DFT results

MS1 run on InGa7Se4S4 [Pm], As atom occupying a Se lattice site (site 3 of 4), 1 out of 8 (remark: doubtful: it includes the strain energy of another functional's geometry) finished: energy of substitution = 1.7 eV